{"compound": "C20H22Cl2N2O6PdS2", "space_group": "P-1", "method": "r2SCAN", "non-SOC r2SCAN band gap [eV]": 1.39}
{"compound": "Pb2HgO2I2", "space_group": "C2/m", "method": "r2SCAN", "non-SOC r2SCAN band gap [eV]": 2.10}
{"compound": "Br2 Cl1 Cu4 I1", "space_group": "I-42m", "method": "r2SCAN", "non-SOC r2SCAN band gap [eV]": 1.13}
{"compound": "Fr5IBr4", "space_group": "Immm", "method": "r2SCAN", "non-SOC r2SCAN band gap [eV]": 4.01}